Computed values

With r2SCAN+rVV10, we obtain for a slab model of the orthorhombic Pca21 HfO$_2$ (001) surface (free-standing, 4 cation layers) (2 adsorbed H$_2$O per face in a 26 Å² cell, negative face given 1 H⁺ taken from the positive face, polar direction c) (remark: not checked against measurements; rough, as the bare film leaves this phase) a change in total energy per cell when the adsorbate-free film takes up H$_2$O (negative if stabilizing) of -6.995 eV.

Calculations on a slab model of the orthorhombic Pca21 Hf$_{0.5}$Zr$_{0.5}$O$_2$ (011) surface (free-standing, 8 cation layers) (P ∥ c, alternating Hf/Zr planes, 4 H$_2$O(ads)/37 Å² on each face) with one-shot HSE06 on r2SCAN+rVV10 orbitals and geometries (remark: the same calculation in r2SCAN+rVV10 missed its lab check; includes the effect of the field from its faces' net charge; rough, as the bare film leaves this phase) yield an average adsorption energy E$_{ads}$ per H$_2$O molecule, referenced to the clean slab (negative if favourable) of -0.851 eV.

Calculations on a slab model of the orthorhombic Pca21 ZrO$_2$ (111) surface (free-standing, 5 cation layers) (top and bottom surfaces each with 2 adsorbed H$_2$O per 46 Å² cell, polar direction c) with r2SCAN+rVV10 (remark: this method missed its lab check; includes the effect of the field from its faces' net charge; it may have no barrier to the lower form; only metastable) yield an average adsorption energy E$_{ads}$ per H$_2$O molecule, referenced to the clean slab (negative if favourable) of -1.462 eV.

With LDA on r2SCAN+rVV10 geometries, we obtain for a free-standing (0001) film of 2 cation layers cut from wurtzite (P63mc) ZnO (2×2 cell, with 1 × (O²⁻ added on the positive face and O²⁻ taken off on the negative face) per 36 Å² cell, faces named by its polarization as cut) (remark: not checked against measurements; the film left that phase as it relaxed, and what it became depends on the search; the phase may yet survive in DFT; rough, as the bare film leaves this phase) an energy change relative to the bare film per pair of surface charges added (negative = favorable) of 0.106 eV.

Calculations on a free-standing (0001) film of 3 cation layers cut from wurtzite (P63mc) AlN (2×2 cell, with 1 × (N³⁻ added on the positive face and N³⁻ taken off on the negative face) per 33 Å² cell) with PBEsol on r2SCAN+rVV10 geometries (remark: not checked against measurements; unsure, as the film's gap is nearly or fully closed in r2SCAN+rVV10; rough, as the bare film leaves this phase) yield an energy change relative to the bare film per pair of surface charges added (negative = favorable) of 5.629 eV.

Calculations on a free-standing (0001) film of 2 cation layers cut from wurtzite (P63mc) GaN (2×2 cell, with 3 × (OH⁻ added on the positive face and H⁺ added on the negative face) per 35 Å² cell) with one-shot HSE06 on r2SCAN+rVV10 orbitals and geometries (remark: not checked against measurements; rough, as the bare film leaves this phase) yield a reaction energy relative to the bare film per pair of charges added to the surfaces, with uptake of H$_2$O (negative if favorable) of -1.477 eV.